Simulation summary

Formula & Symmetry & System & Theory & Remark & Result \\
\hline
ordered Ge$_{0.25}$Si$_{0.75}$O$_2$ & #65 & neutral vacant O site (site 2 of 3), 24-atom cell & DFT-PBEsol & - & average outward displacement of the defect's nearest neighbors -0.066 Å; maximum change in position of a host atom 0.411 Å \\
ZrLiSiAs & #129 & (100) slab, 7.3 Å film & DFT-r2SCAN & doubtful: it includes the strain energy of another functional's geometry & γ$_{surf}$ 1.76 J/m² \\
LiFeP & #129 & - & BLYP & - & N(E) within ~0.4 eV of E$_F$ 0.559 states/eV per atom \\
ordered In$_{0.6}$Ga$_{0.2}$Al$_{0.2}$P$_{0.8}$As$_{0.2}$ & #8 & - & DFT (LDA) & doubtful: it includes the strain energy of another functional's geometry & E$_f$ -0.31 eV atom⁻¹ \\
HfTiN2 & Pmmn & (010) surface, 6.6 Å film & PET-OMAD-S (machine-learned potential) & - & γ$_{surf}$ 1.36 J/m² \\
ordered Cd$_{0.5}$Zn$_{0.5}$S & #160 & (11$\bar{2}$0) slab, 3.9 Å film & DFT-HSE06 & - & electron affinity 3.21 eV \\
elemental antimony & - & (0001) surface slab, about 15 Å thick, with As for the outermost Sb & DFT-PBEsol & - & N(E) within ~0.2 eV of E$_F$ 0.166 states/eV per atom \\
ordered Ge$_{0.125}$Si$_{0.875}$ & #35 & (010) slab, 9.5 Å film, hydrogen-capped & DFT (LDA) & - & E$_{vac}$ − E$_{VBM}$ 4.72 eV \\
PbSn & #51 & (100) slab, 9.5 Å film & DFT-PBEsol & - & nearest-neighbor distance averaged over all atoms 2.885 Å; distance between the top and bottom atomic planes of the slab 7.575 Å; minimum interatomic distance 2.839 Å \\
Zn$_2$GeP$_2$Cl$_2$ & #5 & atomically thin sheet, 1 layer & PBE+D3(BJ) & - & cleaving energy 0.39 J/m² \\
SrZn2AsSb & P3m1 & (11-20) surface, 4.3 Å film & DFT-PBE & - & electron affinity 2.76 eV \\
Fe5Co2Ni3 & P2/m & - & PET-OMat-S (machine-learned potential) & - & E$_f$ -0.02 eV atom⁻¹ \\
Nb2ZrC3 & P-3m1 & - & DFT-PBE & - & lattice constant a 3.223 Å; cell parameter along the c axis 7.883 Å \\
iron palladium & #166 & (11$\bar{2}$0) slab, 9.3 Å film & DFT-PBEsol & - & γ$_{surf}$ 2.03 J/m² \\
Mn$_4$Fe$_8$CoNi$_3$ & #107 & - & MEAM (force field) & - & highest Γ-point phonon frequency of the simulation cell 275.9 1/cm; mixing energy relative to MnFe$_2$Co and MnFe$_2$Ni in the P4mm structure 1.467 meV/atom \\
ordered Ge$_{0.5}$Si$_{0.5}$O$_2$ & #65 & under +2% of biaxial strain in the (001) plane ({001} on the underlying tetragonal axes) & DFT-PBEsol & - & lattice constant a 6.183 Å; lattice parameter b 6.252 Å; cell parameter along the c axis 2.754 Å \\